DFT results

Compound & Symmetry & Method & Colour CIELAB (L*) & Colour CIELAB (a*) & Colour CIELAB (b*) & Colour CIELAB (C*) \\
\hline
Rb2Zn5Sb4 & Cmcm & r2SCAN+rVV10 & 72 & 2 & -6 & 6 \\